First-principles data

According to DFT-HSE06, monoclinic Rb$_3$Tl$_2$Br$_5$ (C2/m, no. 12) has a calculated least direct gap of 4.21 eV, a calculated band gap with spin-orbit coupling of 3.87 eV and a calculated least direct gap with spin-orbit coupling of 3.91 eV.
According to r2SCAN+rVV10, Ga2TeS2 (Cc) has a calculated least direct gap of 1.98 eV and a calculated band gap with spin-orbit coupling of 1.87 eV.
At the r2SCAN+U level, Ca2Co3O8 (P63mc) shows a calculated least direct gap of 1.27 eV.
According to DFT-HSE06, monoclinic Hf$_2$ON$_2$ (P2/c, no. 13) has a calculated least direct gap of 3.23 eV, a calculated band gap with spin-orbit coupling of 3.20 eV and a calculated least direct gap with spin-orbit coupling of 3.24 eV.